Simulation summary

Q: What does r2SCAN+rVV10//rev-vdW-DF2 give for the NH₂/WSi₂(112) adsorption system (tetragonal phase, Si-terminated, 14.5 Si/nm² preadsorbed) (lateral cell area: 1.24 nm²) (remark: the same calculation in rev-vdW-DF2 missed its lab check on clean surfaces; the search may have missed a lower arrangement of the layer)?
A: The formation energy ΔEf with respect to gaseous NH₃ and H₂ is -1.18 eV and the shift in adsorption energy vs. the clean surface (positive if weaker) is 0.00 eV.

Q: What does optB88-vdW//rev-vdW-DF2 give for Ni(cyclo[CCHCHCHCH])Cp adsorbed on Ni/Si-terminated NiSi(010) (axes b < a < c) (remark: the same calculation in rev-vdW-DF2 missed its lab check; an adsorbate's ring lies on the surface, and has nearly left its metal)?
A: The formation energy with Ni(s), CH₄(g) and H₂(g) as reference states is 9.64 eV.

Q: What does DFT-r2SCAN give for interstitial H near the interface of amorphous HfO2 on amorphous In2O3 (0.9 Å into the amorphous In2O3 from interface 1, bonded to 1 O at charge +1, bonded to 1 In at charge -1, Fermi level at the VBM of amorphous In2O3, against H2 molecules) (remark: one site in one model; not checked against measurements)?
A: The formation energy for a defect charge of +1 is -2.63 eV.

Task: estimate the DFT-r2SCAN result for self-trapped holes (a peroxide at charge +2) in amorphous In-Ga-Zn oxide (In:Ga:Zn = 2:1:2) (on atoms within a few Å of an O site at the top of the valence band, originally bonded to Zn at 1.91 Å, Zn at 1.95 Å, In at 2.04 Å, Zn at 2.22 Å, Fermi level at the conduction band minimum, against the perfect film) (remark: a learned potential made the glass; not checked against measurements, and a related check on crystals missed; one site in one model; the holes would rather be in the valence band).
Answer: energy of formation for charge state +2 2.73 eV

Task: estimate the DFT-r2SCAN result for interstitial O near the a-Al₂O₃/a-In₃GaZn₂O₈ interface (6.2 Å into the amorphous In3GaZn2O8 from interface 2, bonded to 1 In + 2 O at charge +2, bonded to 2 In + 1 Zn at charge -2, Fermi level at the VBM of amorphous In3GaZn2O8, against O2 molecules) (remark: one site in one model; not converged with the cell's size; not checked against measurements).
Answer: formation energy for a defect charge of +2 0.19 eV

Q: What does DFT-HSE06 give for Hf on Si's site near the interface of orthorhombic Hf0.5Zr0.5O2(100) on amorphous SiO2 (2.1 Å into the amorphous SiO2 from interface 2, at a site bonded to 4 O, Fermi level at the VBM of orthorhombic Hf0.5Zr0.5O2, against hcp Hf and Si) (remark: one site in one model; includes a wider rearrangement of the stack; its depth differs with its charge; a hybrid's energy for a metal is a doubtful reference; not checked against measurements)?
A: The formation energy for a defect charge of +2 is -4.33 eV.

Task: estimate the RPBE//rev-vdW-DF2 result for the SiHI₂ adsorbate on a Sc/Si-terminated ScSi(010) slab (bulk axes c < a < b) (remark: the same calculation in rev-vdW-DF2 missed its lab check; some starts fell apart, so it may be short-lived).
Answer: formation energy (gas-phase references: HI, SiH₄, H₂) -2.80 eV

Q: What does optB88-vdW//rev-vdW-DF2 give for cyclo-C(CH₃)(O)CHCHCHCH adsorbed on Rh(100) (remark: the same calculation in rev-vdW-DF2 missed its lab check)?
A: The formation energy (gas-phase references: CH₄, H₂O, H₂) is 4.56 eV.

Q: What does RPBE//rev-vdW-DF2 give for Ir(CH₂CHCH)(ads) on (Al,Ir)-terminated IrAl(110) with Al(CH₃)(ads) already present at 5.9 nm⁻² (lateral cell area: 1.02 nm²) (remark: the same calculation in rev-vdW-DF2 missed its lab check on clean surfaces; the layer rearranges into a higher form than its reference, and a lower one may exist; an adsorbed state may be short-lived)?
A: The formation energy with Ir(s), CH₄(g) and H₂(g) as reference states is 4.42 eV and the shift in adsorption energy vs. the clean surface (positive if weaker) is 0.10 eV.

Q: What does DFT-HSE06 give for chlorine substituting for oxygen in amorphous indium gallium zinc oxide (In:Ga:Zn = 5:1:3) (where the host O had bonds of 1.99 Å to Zn and 2.05 and 2.09 Å to In, Fermi level at the bottom of the conduction band, with respect to 1/2 Cl₂ and 1/2 O₂) (remark: a learned potential made the glass; not checked against measurements; one site in one model; includes a lasting rearrangement of the glass)?
A: The energy of formation for charge state +1 is 0.67 eV.

Q: What does DFT-r2SCAN give for the H interstitial near the interfaces of a ZrO₂/SiO₂/Si(001) gate stack (2.1 Å into the amorphous SiO2 from interface 2, the first interface of SiO2 with ZrO2, bonded to 1 O at charge +1, bonded to 1 Zr at charge -1, Fermi level at the VBM of Si, against H2 molecules) (remark: one site in one model; not checked against measurements)?
A: The formation energy for a defect charge of +1 is 0.41 eV and the formation energy for a defect charge of -1 is 0.48 eV.

Task: estimate the rev-vdW-DF2 result for SiH₃SiH₂SiH₂(ads) on (Co,Si)-terminated CoSi(100) with PF₃(ads) already present at 4.3 nm⁻² (lateral cell area: 1.17 nm²) (remark: this method missed its lab check on clean surfaces; an adsorbed state may be short-lived).
Answer: formation energy ΔEf with respect to gaseous SiH₄ and H₂ -0.79 eV